Computed values

Q: What does r²SCAN+rVV10 give for the band of the O-H stretch of weakly hydrogen-bonded OH bonded to Si (the higher in wavenumber of 2 such; 2 modes per cell) at the reacting site before the step O-H* + Mo(NtBu)2(NMe2)2 → O-Mo(NtBu)2(NMe2)* + HNMe2 on OH-terminated α-cristobalite SiO2(101) with 4.9 single Si-OH groups per nm² (1.6 nm² supercell)?
A: The average bond length for the stretching mode is 0.964 Å, the bond-parallel Cartesian force constant k∥ between the two bonded atoms is 48.9 eV/Å² and the d(H···O) is 2.55 Å.